Simulation summary

According to rev-vdW-DF2, CH2OH on Ru(10-11) (remark: this method missed its lab check) has a formation energy (against CH4(g), H2O(g) and H2(g)) of 0.57 eV.